an oxygen vacancy point defect sitting on the 180° wall between ferroelectric domains, wall plane (100), in the tetragonal phase of PbTiO3 (with a and b clamped to SrTiO3, charge +2, defect at (0.5, 0.5, 0) of the non-polar parent's cell, one defect per 145 Å² of wall, wall moving held flat) was studied in PBEsol on r²SCAN+rVV10 geometries (remark: not checked against measurements), where its pristine-wall migration barrier for the same area of wall equals 0.756 eV.

Within DFT-r2SCAN, an H atom (of a hydroxyl; nearest O at 0.988 and 1.76 Å; its O has In at 2.25 Å (which has 6 O), In at 2.33 Å (5 O), In at 2.42 Å (6 O)) at interstitial H (charge -1; as a hydroxyl; nearest metals Zn at 2.6 Å, In at 2.8 Å, In at 2.9 Å, In at 3.1 Å and In at 3.1 Å) in amorphous 5:1:3 indium-gallium-zinc oxide (remark: such values missed their lab check, which had only other elements; a learned potential made the glass; metals trap two of the electrons, and in HSE06 such forms are almost never as stable as charge +1; includes a lasting rearrangement of the glass) is found to have a C_Q(²H) of 0.223 MHz and a quadrupolar asymmetry parameter η_Q of 0.04.

bilayer MoS2 (0° twist, sliding from AbA BcB to AbA CaC) (under a vertical pressure of 2 GPa, sites lettered from the bottom, anions in capitals) was studied in DFT (LDA) (remark: not checked against measurements), where its lattice constant a (taken from the isolated layer and kept fixed) equals 3.120 Å, its change in the vacuum-to-vacuum electric potential difference, top minus bottom equals 231.2 mV, its 2D switchable OOP polarization (half the absolute change in dipole moment per area) equals 1.024 pC/m, its activation energy for interlayer sliding equals 33.86 meV per unit cell, its lateral sliding barrier divided by the in-plane cell area equals 4.015 meV/Å² and its critical shear stress for interlayer sliding equals 1130 MPa.

Within r²SCAN+rVV10, wurtzite AlN co-doped with Mg (4.17% of cation sites) and Si (4.17% of cation sites) (stress-free, one quasi-random Al44Mg2Si2N48 cell) (remark: this method missed its lab check) is found to have a squared thickness-mode coupling factor k_t² of 6.8 %.

Within PBEsol ΔSCF on r²SCAN+rVV10 geometries, a C atom (bonded to H and 2 N; C-N 1.33 Å) of intact adsorbed 1,2,4-triazole on hydroxyl-covered monoclinic HfO2(-111) with OH densities of 2.3 nm⁻² (terminal) and 2.3 nm⁻² (bridging) (coverage 0.76 per nm²) (remark: not checked against measurements) is found to have a core-level C 1s binding-energy shift (relative to C bonded to H and 2 N in gaseous triazole, 1.32 and 1.34 Å from its heavy neighbours) of -0.75 eV.

wurtzite Al0.75Sc0.25N co-doped with Zn (2.08% of cation sites) and Hf (2.08% of cation sites) (stress-free, one quasi-random Al34Sc12HfZnN48 cell) was studied in r²SCAN+rVV10, where its average effective coordination number of Al equals 4.0, its average bond length l_av of Al equals 1.901 Å, its average effective coordination number of Sc equals 4.0, its average bond length l_av of Sc equals 2.076 Å, its average effective coordination number of Zn equals 4.0 and its average bond length l_av of Zn equals 2.036 Å.

the H adatom on Ru(0001) at an initial EtCp coverage of 2.5 nm⁻² (1.59 nm² cell) was studied in rev-vdW-DF2 (remark: this method missed its lab check on clean surfaces), where its formation energy referenced to gas-phase H2 equals -0.54 eV.

A Ga atom (bonded to 4 O at 1.79 to 1.93 Å) in amorphous 2:1:3 indium-gallium-zinc oxide (defect-free, quenched sample 2) was studied in HSE06 on r²SCAN geometries (remark: such values missed their lab check; a learned potential made the glass), where its ⁷¹Ga NMR quadrupolar coupling parameter C_Q equals 19.1 MHz.